First-principles data

Formula	Case	Method	Remark	Result
amorphous Ga-Zn oxide (Ga:Zn = 1:2)	Zn atom (bonded to 4 O; 3.67 Å from the defect) at an O vacancy holding two H (charge +2; as one H on metal and a hydroxyl; the missing O was bonded to 2 Ga and 1 Zn; nearest metals Ga at 1.8 Å, Ga at 1.9 Å, Zn at 2.3 Å, Zn at 2.7 Å and Zn at 3.6 Å)	DFT-r2SCAN	such values missed their lab check; a learned potential made the glass	zinc-67 quadrupolar coupling C_Q -24.3 MHz; electric-field-gradient (EFG) asymmetry η 0.33
clean (100) facet of the cubic polymorph of TaN (distorted structure)	Hf atom (bonded to 4 Cl, and to N of the surface) of intact adsorbed HfCl4, coverage 0.65 × 10¹⁴ cm⁻²	r2SCAN+rVV10	the thin slab distorts; the surface is metastable, as it has a lower form	shortest Hf–Cl bond length 2.47 Å; largest bond length d(Hf–Cl) 2.51 Å; Hf(adsorbate)-N(surface) bond distance 2.07 Å; height above the topmost non-hydrogen atom of the adsorbate-free surface 1.5 Å
H/Si(100)-(2×1) (1 ML, one H per dimer atom)	surface Si atom (bonded to 3 Si, and to Si of the adsorbate; level with the adsorbate-free surface's top heavy atom) beside the adsorbed product of the step Si-H* + SiPh(OMe)3 → Si-SiPh(OMe)2* + MeOH, coverage 0.85 × 10¹⁴ cm⁻²	PBEsol ΔSCF on r2SCAN+rVV10 geometries	its lab check passed, but had no case like this; the product may have lower forms	EB(Si 2p3/2) (adsorbate-free surface E_vac = 0, calibrated to one experimental line) 103.94 eV; Si 2p3/2 core-level shift with respect to the substrate line -0.05 eV
gas-phase ion-pair formation e⁻ + YCl3(OMe2) → YCl3⁻ + Me2O⁺ + e⁻	-	B2GP-PLYP-D3(BJ)//ωB97X-D3(BJ)	not checked against measurements	minimum energy thermochemically required for the reaction at 0 K 9.82 eV
perovskite SrTiO₃:Zr (4 Zr_Ti per 8 f.u.)	one quasi-random cell, stress-free, space group Cc, pseudocubic axes a ≤ b ≤ c, single domain at 0 K and fixed strain	DFT-PBEsol	the same calculation in r2SCAN+rVV10 missed its lab check; the cell is polar, so this may be a frozen ferroelectric's response; omits the quantum motion that keeps real SrTiO3 non-polar	⟨εs⟩ 65.0; zero-frequency relative permittivity along a 71.3; static dielectric tensor component εbb 61.8; static permittivity εc 61.8
surface step CH₃CH(CH₃)O* + N₂H₄* → CH₃CH(CH₃)OH* + NH₂NH* on the N/Ti-terminated (100) face of TiN	-	harmonic transition-state theory on optB88-vdW//rev-vdW-DF2	the same calculation in rev-vdW-DF2 missed its lab check on barriers	base-10 logarithm of the per-site reverse rate constant in s⁻¹ at 300 °C and unit coverages 13.1
isolated neutral He–Si diatomic system	ΔE = E_pair − ΣE_atom, lowest electronic state identified	scalar-relativistic CCSD(T)	not checked against measurements	E_int at R = 2 Å 0.280 eV; E_int at R = 2.2 Å 0.140 eV; E_int at R = 2.4 Å 0.063 eV; E_int at R = 2.6 Å 0.023 eV
a Si dangling bond (backed by two O and one Si) near the interface of SiO2 on Si(111)	1.4 Å into the amorphous SiO2 from interface 1, total charge 0, reaction: Si• + NH3 → Si-NH2 + H	DFT-r2SCAN	one path at one site in one model; the released atom ends up bonded, not free; an end point may not be fully relaxed; more than one step, with one saddle converged; not checked against measurements	transition-state energy, ETS, with the bare neutral dangling bond and NH₃ in the gas phase as the energy zero 0.13 eV